Simulation summary

According to r²SCAN, SnMgAg2S4 (I-42m) has an average electron effective mass of 0.20 m_e.
At the r²SCAN level, InAlN2 (P-3m1) shows an average electron effective mass of 0.21 m_e.
According to GGA-PBEsol, BiTaO4 (I41/amd) has an average electron effective mass of 0.49 m_e.
According to GLLB-SC, GeSiO4 (Fdd2) has an average electron effective mass of 0.55 m_e.